Formula & Symmetry & System & Functional & Computed electronic band gap [eV] \\
\hline
NbVO$_5$ & P4/nmm & uniaxially strained by +2% along [001] & r²SCAN & 2.08 \\
SrPdSi$_2$ & Cmcm & - & HSE06 & 0.00 \\